{"compound": "N on O's site in amorphous InGaZnO4", "system": "at an O site originally bonded to Zn at 1.91 Å, In at 2.09 Å, In at 2.18 Å, In at 2.27 Å", "method": "DD-PBE0", "remark": "a learned potential made the glass; not checked against measurements, and a related check on crystals missed; one site in one model", "transition level below conduction band (+1/-1) [eV]": 1.91, "transition level above valence band (+1/-1) [eV]": 1.69}
{"compound": "CHCHC(CC)CHCHCC* dissociation to CCHC(CC)CHCHCC* + H* at the (0001) surface of ruthenium", "method": "optB88-vdW//rev-vdW-DF2", "remark": "the same calculation in rev-vdW-DF2 missed its lab check", "activation barrier from the adsorbed reactant [eV]": 0.42}
{"compound": "zinc blende InP", "space_group": "F-43m", "system": "V(P), ground-state structure at each charge state q", "method": "HSE06 hybrid DFT", "lowest principal value of the elastic dipole (positive if it expands the crystal) (charge -1, Fermi level at the valence band top) [eV]": -14.5, "middle principal value of the elastic dipole (positive if it expands the crystal) (charge -1, Fermi level at the valence band top) [eV]": -14.5, "highest principal value of the elastic dipole (positive if it expands the crystal) (charge -1, Fermi level at the valence band top) [eV]": -2.9}
{"compound": "pristine iridium (111) substrate", "system": "O atom (bonded to C, and to Ir of the surface) of intact adsorbed acetic acid, coverage 0.98 × 10¹⁴ cm⁻²", "method": "RPBE ΔSCF on r²SCAN+rVV10 geometries", "remark": "not checked against measurements", "core-level O 1s binding-energy shift (relative to O bonded to C in gaseous AcOH, after adding the adsorbate-free surface's work function) [eV]": -0.68}
{"compound": "Mo 4-mer on clean Si(100) reconstructed p(2×2) with buckled dimers", "system": "energetically preferred flat adsorption geometry", "method": "r²SCAN+rVV10", "remark": "an atom lies within the surface; the flat form isn't level", "shortest Mo-Mo distance within the cluster [Å]": 2.25, "shortest distance to a surface Si atom [Å]": 2.38, "net Bader charge on the cluster [e]": 1.01, "net Hirshfeld spin moment on the cluster [μB]": 0.2, "adhesion energy against the free cluster frozen in this shape (positive if bound) [eV]": 11.45}
{"compound": "a-SiO2 (4.1 OH/nm²)", "system": "reaction O-H* + Mo(cht)(CO)3 → O-Mo(CO)3(cht·H)* (Mo(cht)(CO)3 = tricarbonyl(cycloheptatriene)molybdenum) at a full inhibitor layer of (dimethylamino)trimethylsilane (bound by SiMe3(NMe2) + H* → SiC3H9* + C2H7N; 2.8 per nm²), less one molecule per cell,, lateral cell area: 1.45 nm²", "method": "optB88-vdW//r²SCAN+rVV10", "remark": "not checked against measurements; one patch of a glass that a learned potential made; the slab has a lower form", "reaction energy (from the separated reactants to the adsorbed products) [eV]": -0.43}
{"compound": "baddeleyite (ZrO2)", "system": "Ge(Zr)–O(i) complex, ground-state structure at each charge state q", "method": "HSE06 hybrid DFT", "remark": "not checked against measurements", "transition level above valence band (+1/0) [eV]": 1.21, "pressure coefficient of the transition level's height above the valence band (+1/0) [meV/GPa]": 30, "pressure coefficient of the transition level's depth below the conduction band (+1/0) [meV/GPa]": -34}
{"compound": "the gas-phase reaction Hf(NEt2)4 + H2O → Hf(NEt2)3(OH) + HNEt2", "method": "PBE0-D3(BJ)", "remark": "not checked against measurements", "reaction enthalpy at 298 K [kJ/mol]": -61.4, "reaction entropy at 298 K and 1 bar [J/(mol K)]": 44}